Calculated properties

With DFT-r2SCAN, we obtain for MoAl₆Sr₄O₁₆ (space group No. 119) a field gradient Vzz (Sr) of 10.6 ×10²¹ V/m², a field gradient's asymmetry (Sr) of 0.10, a quadrupole coupling size (Sr) of 77.9 MHz, a highest NQR line (Sr) of 13.0 MHz, a field gradient Vzz (Mo) of -2.53 ×10²¹ V/m² and a field gradient's asymmetry (Mo) of 0.00.
With DFT-r2SCAN, we obtain for VTa₂C₃ (space group No. 12) a formation energy of -0.62 eV/atom.